DFT results

crystal & space group & functional & result \\
\hline
CsNaPtSb$_2$ & Cmcm, #63 & r2SCAN+rVV10 & modulus of the sodium nuclear quadrupole coupling e²Qq/h 2.14 MHz; frequency of the uppermost Na NQR line 1.15 MHz; electric field gradient V$_{zz}$ at Sb 21.4 ×10²¹ V/m²; EFG asymmetry parameter η at the Sb site 0.29; modulus of the antimony nuclear quadrupole coupling e²Qq/h 281 MHz; frequency of the uppermost Sb NQR line 83.0 MHz \\
La$_3$RuBr$_3$ & I4$_1$32, #214 & r2SCAN+rVV10 & modulus of the ruthenium nuclear quadrupole coupling e²Qq/h 77.8 MHz; frequency of the uppermost Ru NQR line 23.3 MHz; electric field gradient V$_{zz}$ at Br 4.03 ×10²¹ V/m²; EFG asymmetry parameter η at the Br site 0.38; modulus of the bromine nuclear quadrupole coupling e²Qq/h 30.1 MHz; frequency of the uppermost Br NQR line 15.4 MHz \\